Relaxed structures from a DFT study of Au on Mg's site in MgZnO2 (Pmc21)

They can include metastable forms and reference structures, such as a clean host or a free molecule. Learned potentials proposed many of the starting structures, and made any amorphous part.

A periodic cell (AuMg39O80Zn40, charge +2, atomic moments summing to 0.9 μB), relaxed in r2SCAN:
160
Lattice="13.0582 0 0 6.5291 5.614 -10.3053 6.5291 11.228 5.1527" pbc="T T T"
Mg 6.552 4.602 -7.652
Mg 9.807 4.639 -7.717
Mg 16.326 4.647 -7.719
Mg 13.065 4.651 -7.726
Zn 8.171 7.482 -7.656
Zn 11.422 7.483 -7.725
Zn 14.67 7.485 -7.718
Mg 9.793 10.27 -7.725
Mg 13.053 10.267 -7.728
Mg 16.308 10.281 -7.724
Mg 19.585 10.287 -7.717
Zn 17.909 7.514 -7.637
O 6.509 6.517 -7.167
O 9.788 6.517 -7.125
O 13.046 6.525 -7.126
O 16.306 6.521 -7.119
O 11.42 9.36 -7.141
O 14.686 9.364 -7.137
O 17.95 9.391 -7.131
O 21.213 9.362 -7.148
O 13.06 12.141 -7.123
O 16.326 12.148 -7.119
O 22.854 12.141 -7.124
O 19.592 12.156 -7.124
Zn 11.436 3.749 -5.161
Zn 14.687 3.745 -5.162
Mg 6.521 6.555 -5.153
Mg 13.054 6.567 -5.154
Mg 13.064 12.16 -5.15
Mg 19.598 12.186 -5.151
Mg 22.85 12.168 -5.151
Zn 14.825 14.862 -5.188
Zn 24.445 14.911 -5.163
Zn 4.883 3.729 -5.139
Zn 8.176 3.724 -5.124
Mg 9.797 6.559 -5.146
Mg 16.307 6.558 -5.139
Zn 8.157 9.356 -5.145
Zn 11.422 9.351 -5.15
Zn 14.683 9.351 -5.146
Zn 17.954 9.358 -5.136
Mg 16.347 12.147 -5.147
Zn 17.985 14.954 -5.143
Zn 21.226 14.969 -5.142
O 6.529 4.682 -4.57
O 13.062 4.693 -4.551
O 8.154 7.465 -4.589
O 11.423 7.47 -4.566
O 14.683 7.47 -4.562
O 17.95 7.465 -4.584
O 9.789 10.299 -4.552
O 19.588 10.31 -4.558
O 14.71 13.032 -4.551
O 11.431 13.065 -4.554
O 17.962 13.078 -4.56
O 21.23 13.091 -4.563
O 9.804 4.688 -4.548
O 16.316 4.684 -4.545
O 13.052 10.295 -4.544
O 16.321 10.286 -4.54
O 13.151 15.701 -4.517
O 16.342 15.906 -4.539
O 19.6 15.925 -4.545
O 22.884 15.932 -4.543
Zn 4.901 1.864 -2.574
Zn 8.151 1.864 -2.566
Zn 11.367 1.909 -2.597
Zn 14.731 1.894 -2.592
Mg 6.524 4.648 -2.589
Mg 9.783 4.669 -2.58
Mg 13.059 4.667 -2.586
Mg 16.322 4.657 -2.574
Zn 8.151 7.48 -2.592
Zn 11.424 7.486 -2.581
Zn 14.683 7.486 -2.576
Zn 17.949 7.477 -2.587
Mg 9.795 10.262 -2.577
Mg 13.06 10.262 -2.571
Mg 16.324 10.257 -2.567
Mg 19.587 10.265 -2.585
Zn 11.43 13.075 -2.561
Zn 14.703 13.07 -2.561
Zn 17.964 13.084 -2.572
Zn 21.226 13.087 -2.574
O 4.892 3.745 -1.99
O 8.16 3.749 -1.991
O 14.682 3.748 -1.977
O 11.424 3.766 -1.985
O 6.524 6.523 -1.994
O 9.787 6.54 -1.983
O 13.054 6.532 -1.969
O 16.318 6.529 -1.978
O 8.158 9.357 -2
O 11.425 9.36 -1.985
O 14.69 9.359 -1.979
O 17.962 9.353 -1.991
O 9.793 12.135 -1.973
O 13.063 12.135 -1.967
O 16.338 12.13 -1.967
O 19.595 12.134 -1.977
O 14.72 14.949 -1.965
O 11.424 14.962 -1.986
O 17.968 14.966 -1.988
O 21.224 14.97 -1.99
Mg 3.287 0.912 -0.018
Mg 9.717 0.95 -0.008
Mg 6.506 0.956 0.006
Zn 4.896 3.743 -0.002
Zn 8.142 3.754 -0.003
Zn 14.682 3.79 -0.007
Zn 11.394 3.889 -0.019
Mg 6.525 6.571 -0.018
Mg 9.779 6.609 -0.012
Mg 13.061 6.595 0.003
Mg 16.325 6.576 -0.004
Zn 8.164 9.369 -0.017
Zn 11.436 9.361 0.001
Zn 14.698 9.358 0.009
Zn 17.961 9.357 -0.005
Mg 9.793 12.178 -0.004
Mg 13.061 12.175 0.007
Mg 16.327 12.175 0.001
Mg 19.587 12.182 -0.013
Au 12.889 0.872 0.147
O 1.679 1.891 0.624
O 4.872 1.863 0.591
O 8.124 1.877 0.597
O 11.236 2.047 0.645
O 3.253 4.689 0.601
O 6.515 4.702 0.602
O 9.753 4.74 0.605
O 13.058 4.708 0.608
O 8.145 7.492 0.58
O 11.422 7.48 0.592
O 14.699 7.477 0.596
O 17.957 7.477 0.586
O 9.795 10.307 0.593
O 13.064 10.303 0.611
O 16.334 10.305 0.607
O 19.59 10.317 0.609
O 11.424 13.077 0.592
O 14.697 13.071 0.602
O 17.962 13.088 0.596
O 21.213 13.085 0.597
Zn 4.898 7.462 2.569
Zn 8.162 7.456 2.562
Zn 11.427 7.487 2.581
Zn 14.697 7.491 2.585
Mg 6.543 10.216 2.567
Mg 9.808 10.262 2.559
Mg 13.068 10.267 2.585
Mg 16.334 10.266 2.576
O 19.577 12.153 3.135
O 8.182 9.35 3.159
O 11.432 9.366 3.175
O 14.705 9.371 3.178
O 17.966 9.356 3.176
O 9.782 12.134 3.176
O 13.054 12.14 3.188
O 16.33 12.142 3.188

A periodic cell (AuMg15O32Zn16, charge +1, net moment 2 μB), relaxed in HSE06:
64
Lattice="-6.5291 5.614 5.1527 -6.5291 5.614 -5.1527 -6.5291 -5.614 5.1527" pbc="T T T"
Mg -9.789 4.663 -2.574
Mg -6.526 4.668 -2.542
O -8.153 3.76 -1.992
O -4.899 3.76 -1.992
O -9.817 6.523 -1.95
Mg -9.672 0.899 -0.05
Mg -6.526 0.944 -0.011
Mg -3.38 0.899 -0.05
Zn -8.146 3.744 0.002
Zn -4.906 3.744 0.002
Zn -11.387 3.794 -0.023
Mg -13.055 6.559 0
Mg -9.8 6.572 0.017
Zn -11.365 9.342 -0.029
Au -13.056 1.17 0.162
O -11.172 1.898 0.617
O -8.12 1.869 0.588
O -4.932 1.869 0.588
O -13.055 4.66 0.595
O -9.774 4.704 0.597
O -6.526 4.718 0.611
O -11.435 7.487 0.588
O -13.055 10.279 0.595
Mg -9.792 -0.951 2.579
Mg -6.526 -0.96 2.574
Zn -14.75 1.876 2.64
Zn -11.361 1.876 2.64
Zn -8.142 1.858 2.57
Zn -4.91 1.858 2.57
Mg -9.79 4.65 2.558
Mg -6.526 4.635 2.584
Mg -13.055 4.65 2.575
Zn -14.665 7.493 2.571
Zn -11.445 7.494 2.571
O -13.055 0.948 3.13
O -16.299 6.522 3.147
O -9.81 6.523 3.147
O -8.161 -1.871 3.162
O -4.891 -1.871 3.162
O -9.764 0.91 3.202
O -6.526 0.903 3.187
O -8.16 3.75 3.159
O -4.892 3.75 3.159
O -14.691 3.752 3.164
O -11.419 3.752 3.164
O -13.055 6.521 3.17
Zn -8.195 -1.82 5.13
Mg -13.055 0.958 5.13
Zn -8.217 3.728 5.124
Mg -9.781 0.958 5.169
Zn -14.669 3.737 5.152
Zn -11.441 3.737 5.152
O -9.808 -0.91 5.749
O -14.682 1.855 5.735
O -11.428 1.855 5.735
O -8.146 1.873 5.741
O -8.41 -3.715 5.77
O -16.302 4.678 5.758
O -13.055 4.691 5.755
O -9.809 4.679 5.758
Mg -9.792 -0.964 7.711
Zn -14.748 1.889 7.707
Zn -11.362 1.889 7.707
O -13.055 0.949 8.316

A periodic cell (AuMg15O32Zn16, net moment 1 μB), relaxed in HSE06:
64
Lattice="-6.5291 5.614 5.1527 -6.5291 5.614 -5.1527 -6.5291 -5.614 5.1527" pbc="T T T"
Mg -6.502 4.629 -2.5
O -8.163 3.74 -1.999
O -4.863 3.731 -1.971
O -9.793 6.521 -1.987
Zn -11.274 9.255 -0.067
Mg -9.858 0.943 -0.004
Mg -6.564 0.961 -0.017
Mg -3.314 0.978 -0.026
Zn -11.461 3.722 -0.005
Zn -8.179 3.714 -0.01
Zn -4.887 3.736 0.009
Mg -9.779 6.517 -0.012
O -8.206 1.836 0.576
O -11.465 1.866 0.646
O -4.936 1.852 0.579
O -6.543 4.649 0.571
O -13.05 4.727 0.598
O -9.804 4.656 0.597
O -11.392 7.415 0.58
O -12.926 10.001 0.65
Mg -3.257 -0.964 2.571
Mg -9.798 -0.945 2.561
Mg -6.515 -0.947 2.563
Zn -8.177 1.85 2.557
Zn -4.898 1.844 2.555
Zn -11.46 1.872 2.623
Mg -6.523 4.625 2.553
Mg -13.05 4.677 2.567
Mg -9.784 4.653 2.568
Zn -14.71 7.472 2.572
Zn -11.426 7.479 2.56
Zn -14.699 1.904 2.654
O -8.159 -1.834 3.13
O -4.871 3.73 3.125
O -4.893 -1.855 3.164
O -13.08 0.909 3.244
O -9.811 0.921 3.172
O -6.537 0.923 3.171
O -8.158 3.73 3.16
O -14.683 3.791 3.171
O -11.424 3.768 3.165
O -16.343 6.541 3.183
O -13.065 6.546 3.166
O -9.798 6.528 3.168
Zn -8.171 -1.703 5.093
Mg -9.821 0.983 5.138
Mg -6.521 0.974 5.142
Zn -8.176 3.69 5.131
Zn -11.417 3.767 5.147
Mg -13.066 0.949 5.247
Zn -14.662 3.759 5.156
Au -6.9 -4.9 5.43
O -9.829 -0.865 5.749
O -8.174 1.835 5.737
O -14.723 1.879 5.708
O -11.423 1.902 5.73
O -16.301 4.696 5.748
O -9.757 4.717 5.745
O -8.35 -3.503 5.777
O -13.039 4.714 5.75
Mg -9.788 -0.934 7.71
Zn -14.709 1.888 7.714
Zn -11.451 1.871 7.742
O -13.087 0.9 8.098

A periodic cell (AuMg15O32Zn16, charge -1), relaxed in HSE06:
64
Lattice="-6.5291 5.614 5.1527 -6.5291 5.614 -5.1527 -6.5291 -5.614 5.1527" pbc="T T T"
Mg -6.513 4.664 -2.48
O -8.173 3.741 -1.994
O -4.863 3.736 -1.977
O -9.791 6.523 -1.992
Zn -11.299 9.286 -0.056
Mg -3.292 0.942 -0.01
Mg -9.835 0.963 0.001
Mg -6.545 0.952 -0.029
Zn -11.439 3.723 0.013
Zn -8.186 3.708 -0.007
Zn -4.872 3.72 0.002
Mg -9.778 6.537 -0.025
O -8.166 1.829 0.571
O -4.924 1.834 0.571
O -6.534 4.592 0.567
O -13.047 4.749 0.584
O -9.774 4.698 0.598
O -11.39 7.424 0.572
O -11.323 1.942 0.67
O -12.95 9.936 0.691
Zn -8.182 1.849 2.548
Zn -4.885 1.848 2.544
Mg -13.053 4.679 2.548
Mg -3.263 -0.961 2.565
Mg -9.798 -0.944 2.554
Mg -6.516 -0.947 2.565
Zn -11.474 1.86 2.591
Mg -6.53 4.615 2.556
Mg -9.792 4.653 2.562
Zn -14.701 7.484 2.558
Zn -11.421 7.488 2.551
Zn -14.656 1.879 2.666
O -8.16 -1.833 3.133
O -4.87 3.732 3.127
O -4.895 -1.841 3.173
O -9.794 0.91 3.171
O -6.529 0.929 3.163
O -8.171 3.724 3.159
O -14.68 3.792 3.161
O -11.437 3.781 3.154
O -16.321 6.538 3.181
O -13.06 6.547 3.155
O -9.807 6.528 3.173
O -13.053 0.921 3.354
Zn -8.158 -1.722 5.101
Mg -9.815 0.979 5.124
Mg -6.521 0.994 5.132
Zn -11.454 3.748 5.126
Zn -8.21 3.716 5.142
Zn -14.674 3.764 5.143
Mg -13.058 0.941 5.4
Au -7.085 -5.008 5.511
O -9.825 -0.865 5.745
O -8.177 1.835 5.729
O -14.751 1.906 5.704
O -11.383 1.911 5.725
O -16.303 4.705 5.743
O -8.404 -3.484 5.81
O -13.06 4.714 5.753
O -9.836 4.678 5.753
Mg -9.786 -0.936 7.704
Zn -14.714 1.883 7.728
Zn -11.42 1.888 7.746
O -13.064 0.909 7.822

A periodic cell (AuMg15O32Zn16, charge +3), relaxed in HSE06 with forces of up to 0.30 eV/Å left:
64
Lattice="-6.5291 5.614 5.1527 -6.5291 5.614 -5.1527 -6.5291 -5.614 5.1527" pbc="T T T"
Mg -9.739 4.651 -2.597
O -8.175 3.695 -1.951
O -4.883 3.695 -1.951
Mg -6.529 4.661 -1.88
O -9.804 6.487 -1.921
Zn -11.185 9.167 -0.151
Mg -6.529 0.909 -0.055
Zn -11.173 3.929 -0.12
Mg -9.744 0.883 -0.022
Mg -3.313 0.884 -0.022
Mg -9.74 6.577 0.04
Zn -8.217 3.629 0.058
Zn -4.84 3.629 0.058
Mg -13.058 6.496 0.061
Au -13.059 2.066 0.374
O -6.529 4.687 0.41
O -8.13 1.784 0.61
O -4.928 1.784 0.61
O -11.108 2.081 0.634
O -11.437 7.429 0.597
O -13.058 4.227 0.691
O -9.682 4.76 0.666
Mg -6.529 4.504 2.429
Mg -9.848 -0.963 2.556
Mg -6.529 -0.989 2.554
Zn -8.134 1.741 2.581
Zn -4.924 1.741 2.581
Mg -16.33 4.636 2.603
Mg -9.786 4.636 2.603
Zn -14.673 7.449 2.593
Zn -11.443 7.449 2.593
Zn -14.764 1.865 2.68
Zn -11.352 1.865 2.679
Mg -13.058 4.54 2.691
O -8.186 -1.86 3.135
O -4.872 -1.86 3.135
O -8.139 3.671 3.119
O -4.919 3.671 3.119
O -13.058 6.451 3.107
O -9.783 0.873 3.231
O -13.058 0.977 3.209
O -14.733 3.725 3.244
O -11.383 3.725 3.243
O -16.303 6.498 3.189
O -9.813 6.498 3.189
O -6.529 0.824 3.273
Zn -8.414 -1.685 5.033
Zn -8.402 3.553 5.001
Mg -13.058 1.044 5.199
Mg -9.846 0.963 5.193
Zn -14.677 3.751 5.21
Zn -11.439 3.75 5.21
O -8.48 -3.533 5.788
O -9.905 -0.854 5.818
O -8.149 1.815 5.75
O -14.677 1.884 5.822
O -11.439 1.884 5.822
O -16.376 4.656 5.756
O -13.058 4.686 5.754
O -9.74 4.656 5.756
Zn -14.803 1.881 7.767
Zn -11.313 1.881 7.767
O -13.058 0.778 8.334
O -13.059 0.342 9.728

A periodic cell (AuMg15O32Zn16, charge -3), relaxed in HSE06:
64
Lattice="-6.5291 5.614 5.1527 -6.5291 5.614 -5.1527 -6.5291 -5.614 5.1527" pbc="T T T"
Mg -9.782 4.694 -2.528
Mg -6.523 4.685 -2.49
O -4.869 3.708 -1.998
O -8.17 3.75 -1.986
O -9.81 6.587 -2.029
Mg -6.457 0.897 -0.068
Mg -3.232 0.878 -0.056
Mg -9.809 6.688 -0.087
Au -12.595 1.202 0.017
Zn -11.441 3.597 0.004
Zn -8.229 3.689 0.001
Zn -4.848 3.687 -0.014
Zn -11.467 9.484 0.001
Mg -9.861 1.071 0.061
O -9.734 4.875 0.429
O -8.025 1.784 0.492
O -4.862 1.798 0.542
O -6.514 4.543 0.514
O -11.437 7.535 0.534
O -13.037 4.736 0.58
O -13.122 10.106 0.737
O -10.33 2.574 1.304
Mg -9.89 4.43 2.368
Zn -8.309 1.849 2.465
Zn -4.925 1.86 2.522
Mg -6.575 4.577 2.504
Mg -13.077 4.674 2.544
Zn -11.401 7.455 2.509
Mg -9.794 -0.97 2.58
Mg -6.55 -0.946 2.611
Zn -14.632 1.868 2.584
Mg -16.344 4.674 2.601
Zn -14.682 7.503 2.572
Zn -11.462 1.863 2.687
O -4.894 -1.806 3.143
O -8.196 3.715 3.15
O -4.92 3.744 3.146
O -9.827 6.425 3.115
O -13.038 6.539 3.122
O -8.178 -1.892 3.165
O -6.572 0.946 3.15
O -14.699 3.792 3.153
O -16.276 6.541 3.193
O -9.783 0.815 3.299
O -11.536 3.825 3.309
O -13.059 0.929 3.36
Mg -6.528 0.991 5.117
Zn -8.185 3.73 5.138
Zn -14.691 3.835 5.131
Zn -8.123 -1.902 5.166
Mg -9.792 0.924 5.224
Zn -11.421 3.73 5.242
Mg -13.077 0.938 5.457
O -8.164 1.83 5.747
O -14.765 1.988 5.663
O -8.346 -3.682 5.818
O -9.794 -0.943 5.793
O -11.358 1.88 5.795
O -13.061 4.703 5.807
O -9.783 4.678 5.806
O -16.321 4.756 5.769
O -13.152 0.862 7.587
Zn -14.783 1.846 7.683
Zn -11.487 1.842 7.891

A periodic cell (AuMg15O32Zn16, charge -2, net moment 1 μB), relaxed in HSE06 with forces of up to 0.15 eV/Å left:
64
Lattice="-6.5291 5.614 5.1527 -6.5291 5.614 -5.1527 -6.5291 -5.614 5.1527" pbc="T T T"
Mg -9.772 4.665 -2.584
Mg -6.522 4.682 -2.449
O -8.184 3.745 -1.955
O -4.854 3.746 -1.968
O -9.792 6.516 -1.974
Mg -9.813 0.961 -0.014
Mg -6.511 0.952 -0.02
Mg -3.217 0.952 -0.002
Zn -8.203 3.703 0.019
Zn -4.839 3.7 0.007
Zn -11.423 3.772 -0.002
Mg -9.797 6.593 -0.028
Zn -11.443 9.407 0.003
O -6.514 4.555 0.528
O -8.134 1.813 0.58
O -4.884 1.814 0.58
O -13.047 4.75 0.591
O -9.762 4.757 0.608
O -11.412 7.474 0.571
O -11.091 2.091 0.844
O -13.07 10.037 0.795
Mg -6.528 4.588 2.523
Zn -11.42 7.506 2.545
Mg -9.791 -0.938 2.576
Mg -6.524 -0.949 2.59
Zn -8.193 1.843 2.557
Zn -4.867 1.847 2.556
Zn -14.63 1.869 2.647
Mg -16.315 4.655 2.576
Mg -13.046 4.687 2.559
Mg -9.791 4.66 2.57
Zn -14.673 7.509 2.555
Zn -11.448 1.882 2.723
O -8.163 -1.838 3.167
O -4.879 -1.825 3.159
O -9.771 0.893 3.234
O -6.525 0.928 3.169
O -8.169 3.725 3.152
O -4.883 3.725 3.15
O -14.665 3.805 3.171
O -11.434 3.823 3.214
O -16.283 6.533 3.163
O -9.804 6.54 3.177
O -13.043 6.554 3.164
O -13.047 0.929 3.363
Au -6.32 -4.607 4.899
Mg -6.521 0.999 5.136
Zn -14.686 3.794 5.142
Zn -8.131 -1.874 5.165
Mg -9.781 0.954 5.182
Zn -11.416 3.775 5.184
Zn -8.146 3.757 5.152
Mg -13.062 0.948 5.426
O -8.158 1.845 5.736
O -14.77 1.946 5.676
O -11.348 1.922 5.727
O -9.794 -0.901 5.77
O -16.32 4.718 5.763
O -13.056 4.72 5.781
O -9.773 4.709 5.76
O -8.332 -3.626 5.89
O -13.112 0.882 7.542
Zn -14.737 1.905 7.701
Zn -11.43 1.867 7.778

A periodic cell (AuMg15O32Zn16, charge +1), relaxed in HSE06 with forces of up to 0.18 eV/Å left:
64
Lattice="-6.5291 5.614 5.1527 -6.5291 5.614 -5.1527 -6.5291 -5.614 5.1527" pbc="T T T"
Mg -9.78 4.661 -2.586
Mg -6.526 4.658 -2.582
O -8.15 3.761 -1.97
O -4.902 3.761 -1.97
O -9.822 6.522 -1.951
Mg -9.643 0.856 -0.077
Mg -3.409 0.857 -0.077
Mg -6.526 0.944 -0.008
Zn -8.129 3.745 0.02
Zn -4.923 3.745 0.02
Zn -11.369 3.797 -0.047
Mg -9.804 6.565 0.023
Zn -11.423 9.363 -0.003
Au -13.059 1.409 0.253
O -11.166 1.834 0.558
O -8.126 1.862 0.592
O -4.926 1.862 0.592
O -13.055 4.626 0.594
O -9.775 4.689 0.597
O -11.438 7.474 0.584
O -13.055 10.273 0.625
O -6.526 4.733 0.657
Mg -9.801 -0.953 2.567
Mg -6.526 -0.96 2.56
Zn -14.775 1.867 2.636
Zn -11.336 1.866 2.636
Zn -8.132 1.874 2.58
Zn -4.92 1.874 2.58
Mg -13.055 4.646 2.576
Mg -9.783 4.642 2.557
Zn -14.66 7.503 2.56
Zn -11.45 7.502 2.561
Mg -6.526 4.711 2.657
O -13.055 0.964 3.092
O -14.692 3.735 3.148
O -11.418 3.735 3.148
O -16.291 6.518 3.126
O -9.819 6.518 3.126
O -8.168 -1.861 3.15
O -4.884 -1.861 3.151
O -9.759 0.908 3.201
O -6.526 0.9 3.184
O -8.153 3.76 3.168
O -4.899 3.76 3.168
O -13.055 6.517 3.17
Zn -8.212 -1.817 5.106
Mg -13.055 0.949 5.116
Mg -6.526 0.932 5.15
Zn -14.672 3.717 5.146
Zn -11.438 3.717 5.146
Mg -9.777 0.952 5.175
Zn -8.158 3.749 5.15
O -8.416 -3.778 5.711
O -9.806 -0.925 5.749
O -14.676 1.84 5.733
O -11.434 1.84 5.733
O -8.143 1.86 5.736
O -16.295 4.65 5.748
O -13.055 4.68 5.736
O -9.815 4.65 5.748
Mg -9.797 -0.972 7.71
Zn -14.744 1.89 7.712
Zn -11.365 1.891 7.711
O -13.054 1.054 8.425

A periodic cell (AuMg15O32Zn16, charge +1), relaxed in HSE06 with forces of up to 0.20 eV/Å left:
64
Lattice="-6.5291 5.614 5.1527 -6.5291 5.614 -5.1527 -6.5291 -5.614 5.1527" pbc="T T T"
Mg -9.788 4.666 -2.577
Mg -6.527 4.679 -2.547
O -8.152 3.764 -1.989
O -4.901 3.764 -1.989
O -9.821 6.524 -1.945
Mg -9.653 0.877 -0.071
Mg -3.397 0.878 -0.07
Mg -6.526 0.944 -0.014
Zn -8.139 3.744 0.006
Zn -4.912 3.743 0.006
Zn -11.377 3.783 -0.035
Mg -9.807 6.571 0.025
Zn -11.39 9.364 -0.021
Au -13.057 1.298 0.244
O -11.165 1.849 0.59
O -8.121 1.865 0.588
O -4.931 1.865 0.587
O -13.055 4.636 0.592
O -9.778 4.694 0.593
O -6.526 4.718 0.628
O -11.445 7.494 0.582
O -13.055 10.304 0.612
Mg -6.526 -0.965 2.565
Mg -9.793 -0.949 2.576
Zn -14.76 1.87 2.645
Zn -11.35 1.87 2.646
Zn -8.136 1.865 2.572
Zn -4.915 1.865 2.572
Mg -13.055 4.642 2.576
Mg -9.787 4.644 2.553
Mg -6.526 4.667 2.607
Zn -14.659 7.5 2.563
Zn -11.451 7.5 2.563
O -13.055 0.957 3.144
O -16.288 6.517 3.129
O -9.823 6.518 3.129
O -8.165 -1.866 3.157
O -4.887 -1.866 3.157
O -9.76 0.91 3.207
O -6.526 0.899 3.183
O -14.694 3.744 3.158
O -11.416 3.745 3.157
O -8.155 3.755 3.163
O -4.897 3.756 3.163
O -13.055 6.516 3.166
Zn -8.205 -1.832 5.118
Mg -6.526 0.934 5.149
Mg -13.055 0.956 5.144
Zn -8.191 3.751 5.131
Mg -9.774 0.957 5.178
Zn -14.672 3.725 5.152
Zn -11.439 3.725 5.151
O -8.415 -3.766 5.743
O -9.803 -0.92 5.746
O -14.686 1.85 5.739
O -11.425 1.85 5.738
O -8.136 1.881 5.734
O -13.055 4.687 5.744
O -16.301 4.668 5.755
O -9.81 4.667 5.754
Mg -9.794 -0.971 7.706
Zn -14.749 1.888 7.716
Zn -11.361 1.887 7.714
O -13.055 0.988 8.329

A periodic cell (AuMg15O32Zn16, charge +3), relaxed in DD-RSH-CAM with forces of up to 0.23 eV/Å left:
64
Lattice="-6.5291 5.614 5.1527 -6.5291 5.614 -5.1527 -6.5291 -5.614 5.1527" pbc="T T T"
Mg -9.74 4.655 -2.593
O -8.174 3.704 -1.943
O -4.884 3.704 -1.943
Mg -6.529 4.665 -1.853
O -9.802 6.487 -1.918
Zn -11.158 9.167 -0.162
Mg -6.529 0.901 -0.052
Zn -11.183 3.902 -0.108
Mg -9.744 0.881 -0.025
Mg -3.314 0.881 -0.025
Mg -13.058 6.555 0.032
Mg -9.739 6.561 0.039
Zn -8.217 3.632 0.067
Zn -4.84 3.632 0.067
Au -13.058 2.063 0.358
O -6.529 4.683 0.422
O -8.132 1.776 0.601
O -4.926 1.776 0.601
O -11.131 2.05 0.624
O -11.428 7.43 0.591
O -13.058 4.167 0.704
O -9.695 4.753 0.665
Mg -6.529 4.517 2.449
Mg -9.847 -0.958 2.56
Mg -6.529 -0.982 2.562
Zn -8.145 1.746 2.571
Zn -4.914 1.746 2.57
Mg -16.322 4.647 2.596
Mg -9.794 4.647 2.596
Zn -14.671 7.453 2.597
Zn -11.444 7.453 2.597
Zn -14.761 1.871 2.688
Zn -11.356 1.87 2.688
Mg -13.058 4.544 2.686
O -8.188 -1.853 3.137
O -4.87 -1.853 3.137
O -8.147 3.678 3.11
O -4.911 3.679 3.11
O -13.058 6.451 3.112
O -9.785 0.873 3.235
O -13.058 0.974 3.227
O -14.732 3.734 3.245
O -11.384 3.734 3.245
O -16.302 6.499 3.191
O -9.814 6.499 3.191
O -6.529 0.834 3.263
Zn -8.404 -1.712 5.045
Zn -8.429 3.553 4.991
Mg -9.848 0.947 5.192
Mg -13.058 1.036 5.208
Zn -14.67 3.751 5.214
Zn -11.446 3.751 5.214
O -8.159 1.816 5.744
O -8.456 -3.563 5.777
O -9.892 -0.861 5.818
O -14.681 1.875 5.812
O -11.435 1.876 5.813
O -16.365 4.66 5.762
O -13.058 4.688 5.768
O -9.751 4.66 5.762
Zn -14.81 1.888 7.758
Zn -11.306 1.888 7.759
O -13.058 0.787 8.333
O -13.059 0.358 9.694

A periodic cell (AuMg15O32Zn16, charge +1, net moment 2 μB), relaxed in DD-RSH-CAM with forces of up to 0.12 eV/Å left:
64
Lattice="-6.5291 5.614 5.1527 -6.5291 5.614 -5.1527 -6.5291 -5.614 5.1527" pbc="T T T"
Mg -9.789 4.672 -2.575
Mg -6.526 4.677 -2.514
O -8.155 3.765 -1.995
O -4.897 3.765 -1.995
O -9.815 6.524 -1.946
Mg -9.676 0.9 -0.044
Mg -6.526 0.937 -0.011
Mg -3.376 0.9 -0.044
Zn -8.151 3.742 0.004
Zn -4.901 3.742 0.004
Zn -11.381 3.793 -0.018
Mg -13.055 6.554 0
Mg -9.797 6.563 0.014
Zn -11.344 9.334 -0.036
Au -13.055 1.17 0.154
O -11.177 1.888 0.609
O -8.118 1.862 0.583
O -4.934 1.862 0.583
O -13.055 4.66 0.597
O -9.771 4.707 0.604
O -6.526 4.716 0.607
O -11.431 7.48 0.583
O -13.056 10.247 0.621
Mg -6.526 -0.955 2.578
Mg -9.793 -0.942 2.578
Zn -14.75 1.879 2.635
Zn -11.361 1.879 2.634
Zn -8.143 1.854 2.569
Zn -4.909 1.854 2.569
Mg -6.526 4.625 2.572
Mg -13.055 4.655 2.574
Mg -9.792 4.662 2.56
Zn -14.663 7.492 2.57
Zn -11.446 7.492 2.57
O -13.056 0.951 3.139
O -8.164 -1.862 3.16
O -4.888 -1.863 3.16
O -9.766 0.911 3.206
O -6.526 0.904 3.192
O -14.693 3.758 3.161
O -11.418 3.758 3.161
O -8.162 3.754 3.152
O -4.891 3.754 3.152
O -16.296 6.526 3.156
O -13.055 6.52 3.173
O -9.813 6.526 3.156
Zn -8.2 -1.821 5.134
Mg -13.055 0.956 5.135
Zn -8.238 3.719 5.116
Mg -9.784 0.949 5.166
Zn -14.665 3.74 5.152
Zn -11.445 3.74 5.152
O -14.684 1.854 5.732
O -11.426 1.853 5.732
O -8.15 1.866 5.735
O -8.404 -3.725 5.761
O -9.809 -0.907 5.757
O -16.297 4.682 5.761
O -13.055 4.693 5.764
O -9.814 4.681 5.761
Mg -9.79 -0.953 7.712
Zn -14.761 1.898 7.705
Zn -11.349 1.898 7.705
O -13.055 0.941 8.294

A periodic cell (AuMg15O32Zn16, net moment 1 μB), relaxed in DD-RSH-CAM:
64
Lattice="-6.5291 5.614 5.1527 -6.5291 5.614 -5.1527 -6.5291 -5.614 5.1527" pbc="T T T"
Mg -6.514 4.636 -2.491
O -8.174 3.742 -1.996
O -4.869 3.738 -1.972
O -9.803 6.517 -1.973
Zn -11.316 9.263 -0.051
Mg -9.837 0.926 -0.013
Mg -6.56 0.951 -0.016
Mg -3.307 0.974 -0.019
Zn -11.457 3.741 -0.01
Zn -8.182 3.711 -0.008
Zn -4.884 3.73 0.01
Mg -9.789 6.511 -0.008
Au -13.313 0.783 0.269
O -8.202 1.829 0.576
O -4.935 1.842 0.58
O -6.543 4.638 0.56
O -13.058 4.714 0.597
O -9.804 4.654 0.606
O -11.4 7.409 0.581
O -11.441 1.864 0.651
O -12.947 10.029 0.677
Mg -6.524 4.637 2.535
Mg -3.259 -0.953 2.562
Mg -9.802 -0.945 2.561
Mg -6.52 -0.944 2.563
Zn -4.901 1.847 2.562
Zn -8.171 1.852 2.562
Mg -13.058 4.681 2.565
Mg -9.785 4.667 2.575
Zn -14.706 7.474 2.571
Zn -11.429 7.48 2.563
Zn -14.71 1.9 2.671
Zn -11.459 1.87 2.656
O -8.162 -1.831 3.132
O -4.879 3.737 3.13
O -4.893 -1.854 3.158
O -9.805 0.918 3.17
O -6.537 0.917 3.179
O -8.158 3.738 3.156
O -14.688 3.796 3.174
O -11.428 3.776 3.157
O -16.341 6.541 3.181
O -13.066 6.542 3.172
O -9.799 6.535 3.176
O -13.081 0.911 3.257
Zn -8.184 -1.741 5.107
Mg -9.814 0.969 5.133
Mg -6.524 0.959 5.146
Zn -8.166 3.694 5.134
Zn -11.417 3.774 5.144
Zn -14.675 3.76 5.158
Mg -13.067 0.939 5.255
O -8.172 1.832 5.731
O -14.731 1.874 5.692
O -11.413 1.9 5.697
O -9.754 4.717 5.742
O -8.346 -3.536 5.803
O -9.827 -0.867 5.753
O -16.316 4.691 5.751
O -13.046 4.708 5.754
Mg -9.795 -0.932 7.71
Zn -14.708 1.886 7.7
Zn -11.441 1.872 7.707
O -13.077 0.909 8.016
